DFT results

hexagonal Co6PtRh in P-6m2, hexagonal by PET-OMat-S (machine-learned potential) → bulk modulus K 114 GPa
orthorhombic Co5Fe in Cmmm, orthorhombic by PBEsol+SOC → computed band gap Eg 0.0 eV
monoclinic CdN3VZn in Cm, monoclinic, at the lattice parameters of ZnCdTaN3 by DFT-r2SCAN → median ħω of optical transitions 4.406 eV
CO2-III in Cmce, orthorhombic, under 4 GPa by r²SCAN+D3(BJ) → hole conductivity effective mass (directional harmonic mean) 2.181 m0